Computed values

Task: estimate the r2SCAN+rVV10 result for La6SiSb2Te3 (C2/m).
Answer: calculated band-gap energy (incl. SOC) 0.00 eV

Task: estimate the r2SCAN+rVV10 result for C5H7ClN2NiO4 (Pna21).
Answer: hole effective mass along a 6.7 m_0, m_h* along b 8.6 m_0 and m_h* (∥ c) 23 m_0

Task: estimate the r2SCAN result for Au8Cu3 (C2/m).
Answer: bulk resistivity times mean free path along the axis where the product is largest 11.4 ×10⁻¹⁶ Ω m²

Q: What does r2SCAN give for AgMgLa6 (I4/mmm)?
A: The N_5d(E_F) of La in states/(eV·La atom) is 0.93, the N_4f(E_F) of La in states/(eV·La atom) is 0.095 and the N_4d(E_F) of Ag in states/(eV·Ag atom) is 0.080.

Task: estimate the r2SCAN result for Pd4Mg3Ca (P4/mmm).
Answer: ΔH_f -0.66 eV per atom

Task: estimate the r2SCAN result for Cu14Tl5Se10 (C2/m).
Answer: real permittivity ε′ at 633 nm 11 and ε_2 at 633 nm 9.7

Task: estimate the r2SCAN result for AlCr8Ti3 (R3m).
Answer: N_3d(E_F) of Ti in states/(eV·Ti atom) 0.76, N_3d(E_F) of Cr in states/(eV·Cr atom) 0.68 and N_3p(E_F) of Al in states/(eV·Al atom) 0.096

Task: estimate the r2SCAN+rVV10 shifted to the HSE06 gap result for GaInSeS2 (Cmc2_1).
Answer: refractive index in the long-wavelength limit 2.56, high-frequency relative permittivity 6.55, optical constant n at 589 nm 2.75, birefringence in the long-wavelength limit 0.095, double refraction for 589 nm light 0.092 and lowest photon energy with direct absorption coefficient α_dir ≥ 1 μm⁻¹ 2.59 eV